{"compound": "C1 In2 O1", "space_group": "P3m1", "system": "Vac_{In}× (next to 3 C and 1 O), simulation box of 36 atoms", "method": "GGA-PBE", "remark": "doubtful: the average over energy may be far from the value at the Fermi level itself, and can even change the other way", "average DOS within approximately ±0.4 eV of the Fermi level [states/eV per atom]": 0.202}
{"compound": "Al4 Ta1 Ti1", "space_group": "Amm2", "system": "Vac_{Ti}×, simulation box of 36 atoms", "method": "GGA-PBEsol", "average DOS within approximately ±0.4 eV of the Fermi level [states/eV per atom]": 0.437}